DFT results

r2SCAN+rVV10 predicts that a sheet of AgBP2S6 [C2] (3 layers) has an electron affinity of 4.50 eV.
SevenNet-0 (machine-learned potential) predicts that a neutral Li interstitial in K2TaNbO6 [P4/mmm] (30-atom cell, from the pure elements) has a defect formation energy of -0.21 eV.
DFT-LDA predicts that a free-standing 2D crystal of ordered SnS0.5Se0.5 [Pmc21] (3-layer stack) has a calculated smallest direct gap of 0.918 eV.
HSEsol predicts that an O_{As} center (next to 4 Al) in ordered Ga0.5Al0.5As0.5Sb0.5 [P3m1] (with 25% oxygen) has a calculated gap between filled and empty levels of 0.000 eV.
optB88-vdW gives the ordered InP0.5As0.5 (11-20) surface [P3m1] (slab thickness = 4.2 Å) an electron affinity of 3.57 eV.
MACE-MPA-0 (machine-learned potential) gives an O_{C} center (site 3 of 3) in Hf8C5 [R-3m] (site fraction 1/10) a substitution energy of -3.67 eV.
GGA-PBEsol gives an In_{Al} center in AlZn [P-6m2] (site fraction 1/18) a substitution energy of 0.59 eV.
GGA-PBEsol predicts that MoRuSi2 [Pmm2] has a calculated band gap of 0.00 eV.
GGA-PBE gives TiNb2Mo5 [Cm] (biaxially strained by -2.4% in the ordered crystal's own (001) plane) a lattice constant a of 9.360 Å, a lattice constant b of 4.409 Å and a lattice constant c of 6.499 Å.
GGA-PBEsol predicts that the HfNbNO3 (100) surface [P21] (slab thickness = 14.9 Å) has an ionization potential of 7.02 eV.
PBE+D3(BJ) predicts that a free-standing 2D crystal of ordered W0.5Mo0.5Se2 [C2/m] (2-layer stack) has a cleavage energy of 0.60 J/m².
GGA-PBEsol gives the (100) surface of Mg2SnO4 [Pbam] (7.8 Å film) a surface energy of 1.66 J/m².